DFT results

Crystal  System  Functional  Remark  Result
orthorhombic GeSe  Sn on the Se site  DD-RSH-CAM  a charge may not be stable  classical NMP hole-capture barrier (initial charge state -1) 0.60 eV
hexagonal GeO2  Cr on the Ge site  HSE06 hybrid DFT  this method missed its lab check on levels  classical ΔEb for nonradiative electron capture at charge +1 1.42 eV